Computed values

Crystal; Functional; Interface energy [J/m²]
Zr2Si on a CdTe(001) substrate; r2SCAN meta-GGA; 0.35
Pd2Ga on a Si(111) substrate; r2SCAN meta-GGA; 0.35
YCu5 on a ZnO(10-10) substrate; r2SCAN meta-GGA; -0.79
PtSn2 on a ZnTe(001) substrate; r2SCAN meta-GGA; 0.56
Zr5Si3 on an InP(001) substrate; r2SCAN meta-GGA; -0.38
Tb on an AlSb(001) substrate; r2SCAN meta-GGA; -1.78
VH2 on a GaN(000-1) substrate; r2SCAN meta-GGA; 1.33
RhSi on an AlGaAs2(110) substrate; r2SCAN meta-GGA; 1.23
CoSi2 on a Si(001) substrate, with interfacial Ir; r2SCAN meta-GGA; 0.76
ErPt3 on an AlGaN2(0001) substrate; r2SCAN meta-GGA; 1.25
CoAs on a 3C-SiC(001) substrate; r2SCAN meta-GGA; 1.41
ErAu on an AlN(10-10) substrate; r2SCAN meta-GGA; 1.61
La3S4 on InAlAs2(001); r2SCAN meta-GGA; 0.47
Fe3Si on a 4H-SiC(0001) substrate; r2SCAN meta-GGA; 2.61
V2H on diamond(001); r2SCAN meta-GGA; 3.06
Ta2Si on a Si(001) substrate, with interfacial Ba; r2SCAN meta-GGA; 1.31
ScZn on ZnO(000-1); r2SCAN meta-GGA; -3.49
Nb3Ga on diamond(111); r2SCAN meta-GGA; 3.19
Ag on a diamond(110) substrate; r2SCAN meta-GGA; 5.25
Rh2Si on a Si(111) substrate, with interfacial B; r2SCAN meta-GGA; 0.28
Pd3P on an AlN(000-1) substrate; r2SCAN meta-GGA; 1.99
Sc3RuC4 on AlP(001); r2SCAN meta-GGA; 0.09
NiSi on a 6H-SiC(0001) substrate; r2SCAN meta-GGA; 1.93
WSi2 on GaN(0001); r2SCAN meta-GGA; 2.27
V3Sn on Si(001); r2SCAN meta-GGA; 0.98
Pt3Pb on β-Ga2O3(100); r2SCAN meta-GGA; 1.09
YPt2 on an O-terminated diamond(110) substrate; r2SCAN meta-GGA; 0.04
ScPd2Ga on an O-terminated diamond(111) substrate; r2SCAN meta-GGA; -5.10
YIn on a BAs(001) substrate; r2SCAN meta-GGA; -0.76
TaNi2 on an In2AsP(110) substrate; r2SCAN meta-GGA; 0.76
ZrW2 on a 6H-SiC(000-1) substrate; r2SCAN meta-GGA; 0.95
Pt5Ga3 on Si(111); r2SCAN meta-GGA; -0.45